Crystal; Case; Functional; Result
3rd TS for Sn-O cleavage with HF2⁻(aq) as the etching species and the Sn(OH)F2-OSn(OH)3 cluster standing in for SnO2; "3 further explicit waters, etchant at 1 mol/L, a path on which the metal first binds the new group; at this point: Sn-O forms and Sn-O breaks"; ωB97M-V/SMD//B3LYP-D4; "Sn-O Wiberg bond order (bond to the leaving group) 0.18; intrinsic atomic orbital charge on the central Sn 2.07 e; intrinsic atomic orbital charge on the leaving O -0.87 e; Sn-O Wiberg bond order (forming bond) 0.25"
first intermediate (INT1) of the Sn(OH)2F-OSn(OH)3 + HF2⁻ reaction in water (Sn–O bond cleavage, cluster model of SnO2); "3 further explicit waters, etchant at 1 mol/L, a path on which the metal first binds the new group; at this point: with the bond whole and a new group other than water on the metal"; ωB97M-V/SMD//B3LYP-D4; "Sn-O Wiberg bond order (bond to the leaving group) 0.43; intrinsic atomic orbital charge on the central Sn 2.03 e; intrinsic atomic orbital charge on the leaving O -0.88 e"
first intermediate in the aqueous cleavage of the Sn-O bond of Sn(OH)2F-OSn(OH)3 (a cluster model of SnO2) by H2O2 (keeping its O-O bond); "3 further explicit waters, etchant at 1 mol/L, a path on which the metal first binds the new group; at this point: with the bond whole and a new group other than water on the metal"; ωB97M-V/SMD//B3LYP-D4; "Sn-O Wiberg bond order (bond to the leaving group) 0.39; intrinsic atomic orbital charge on the central Sn 1.99 e; intrinsic atomic orbital charge on the leaving O -0.86 e"
intermediate IM2 in the Sn-O bond-breaking reaction of HF2⁻(aq) with the SnO2 model cluster Sn(OH)3-OSn(OH)3; "6 further explicit waters, etchant at 1 mol/L, a path on which the metal first binds the new group; at this point: with the bond whole and a new group other than water on the metal"; ωB97M-V/SMD//B3LYP-D4; "Sn-O Wiberg bond order (bond to the leaving group) 0.39; intrinsic atomic orbital charge on the central Sn 2.01 e; intrinsic atomic orbital charge on the leaving O -0.87 e"
first transition state in the aqueous cleavage of the Sn-O bond of Sn(OH)3-OSn(OH)3 (a cluster model of SnO2) by oxalic acid; "3 further explicit waters, etchant at 1 mol/L, a path on which the metal first binds the new group; at this point: Sn-O forms"; ωB97M-V/SMD//B3LYP-D4; "Sn-O Wiberg bond order (bond to the leaving group) 0.43; intrinsic atomic orbital charge on the central Sn 1.98 e; intrinsic atomic orbital charge on the leaving O -0.84 e; Sn-O Wiberg bond order (forming bond) 0.04"